Simulation summary

tetragonal AuCrY2C (P4/mmm) was studied in r2SCAN, where its volume scaling exponent of the magnetic moment equals 0.76 and its bulk modulus equals 104 GPa.
Within r2SCAN, cubic PdRuNb6 (Pm-3) is found to have an interband part of Im ε(ω) at a photon energy of 3 eV of 19 and an interband part of Im ε(ω) at a photon energy of 5 eV of 13.
FrMgVF6 (Imma) was studied in r²SCAN+U shifted to the HSE06 gap, where its threshold energy for direct absorption of 1 per micrometer equals 6.35 eV, its calculated onset energy in excess of the band gap Eg equals 2.59 eV, its threshold energy for direct absorption of 10 per micrometer equals 6.72 eV, its absorption coefficient at 589 nm from direct transitions equals 0.00 per μm and its theoretical maximum power conversion efficiency of a 0.5 μm thick solar cell from direct absorption equals 0.0 %.
Within r2SCAN, orthorhombic CrVB (Cmcm) is found to have an electronic density of states at the Fermi level N(EF) of 0.16 per eV per atom.